Formula; System; Theory; Remark; Result
bare Ir(111); ordered monolayer of the carboxylic acid C13H10O2 (R-COOH → RCOO* + ½ H2, R = biphenyl-4-yl), 5.24 molecules per nm², 2 per cell; r²SCAN+rVV10 on rev-vdW-DF2 geometries; "this kind of calculation missed its lab check; such changes were mostly too negative"; change in work function on coating -2.52 eV
clean (110) facet of NiAl; ordered monolayer of the carboxylic acid C13H23F3O2 (R-COOH → RCOO* + ½ H2, R = 12,12,12-trifluorododecyl), 2.89 molecules/nm², 1 per cell; r²SCAN+rVV10 on rev-vdW-DF2 geometries; "this kind of calculation missed its lab check; such changes were mostly too negative"; change in work function on coating -1.19 eV
bare Ta(110) substrate; ordered monolayer of the amine C10H6F17N (R-NH2 → RNH2*, R = 1H,1H,2H,2H-perfluorodecyl), 3.72 molecules/nm², 2 per cell; BEEF-vdW on rev-vdW-DF2 geometries; "this kind of calculation missed its lab check; such changes were mostly too negative"; change in work function on coating -1.18 eV
clean (10-10) facet of AlN; ordered monolayer of the carboxylic acid C13H10O2 (R-COOH → RCOO* + H*, R = biphenyl-4-yl, H* on a surface anion), 4.32 molecules/nm², 2 per cell; BEEF-vdW on rev-vdW-DF2 geometries; "this kind of calculation missed its lab check; such changes were mostly too negative"; change in work function on coating (the step in the vacuum level, with no band bending) -1.28 eV
clean (100) facet of MgO; ordered monolayer of the sulfonic acid C6H6O3S (R-SO3H → RSO3* + H*, R = phenyl, H* on a surface anion), 3.79 molecules/nm², 2 per cell; BEEF-vdW on rev-vdW-DF2 geometries; "this kind of calculation missed its lab check; such changes were mostly too negative"; change in work function on coating (the step in the vacuum level, with no band bending) -0.17 eV
bare Rh(111); ordered monolayer of the sulfonic acid C4H10O3S (R-SO3H → RSO3* + ½ H2, R = butyl), 4.6 molecules per nm², 2 per cell; BEEF-vdW on rev-vdW-DF2 geometries; "this kind of calculation missed its lab check; such changes were mostly too negative"; change in work function on coating -1.15 eV
unpassivated (010) face of β-Ga2O3; ordered monolayer of the thiol C6H6S (R-SH → RS* + H*, R = phenyl, H* on a surface anion), 2.91 molecules/nm², 2 per cell; BEEF-vdW on rev-vdW-DF2 geometries; "this kind of calculation missed its lab check; such changes were mostly too negative"; change in work function on coating (the step in the vacuum level, with no band bending) -1.03 eV
wurtzite ZnO, clean (10-10) surface; ordered monolayer of the carboxylic acid C7H6O2 (R-COOH → RCOO* + H*, R = phenyl, H* on a surface anion), 2.39 molecules/nm², 2 per cell; rev-vdW-DF2; "this kind of calculation missed its lab check; such changes were mostly too negative"; change in work function on coating (the step in the vacuum level, with no band bending) -0.81 eV
bare GeO2(110) in the rutile structure; ordered monolayer of the carboxylic acid C5H10O2 (R-COOH → RCOO* + H*, R = butyl, H* on a surface anion), 2.8 molecules/nm², 1 per cell; BEEF-vdW on rev-vdW-DF2 geometries; "this kind of calculation missed its lab check; sensitive to the slab's thickness; such changes were mostly too negative"; change in work function on coating (the step in the vacuum level, with no band bending) -2.42 eV
bare Ru(0001) substrate; ordered monolayer of the phosphonic acid C10H6F17O3P (R-PO(OH)2 → RPO3H* + ½ H2, R = 1H,1H,2H,2H-perfluorodecyl), 3.17 molecules/nm², 2 per cell; optB88-vdW on rev-vdW-DF2 geometries; "this kind of calculation missed its lab check; such changes were mostly too negative; noisy by about 0.05 eV"; change in work function on coating -0.49 eV
clean (100) facet of ZrN; ordered monolayer of the thiol C8H18S (R-SH → RS* + ½ H2, R = octyl), 3.82 molecules/nm², 2 per cell; BEEF-vdW on rev-vdW-DF2 geometries; "this kind of calculation missed its lab check; such changes were mostly too negative"; change in work function on coating 1.01 eV
bare GaN(10-10); ordered monolayer of the phosphonic acid C12H27O3P (R-PO(OH)2 → RPO3H* + H*, R = dodecyl, H* on a surface anion), 3.04 molecules per nm², 1 per cell; rev-vdW-DF2; "this kind of calculation missed its lab check; such changes were mostly too negative; protons moved, so the layer isn't quite the equation's product"; change in work function on coating (the step in the vacuum level, with no band bending) 0.47 eV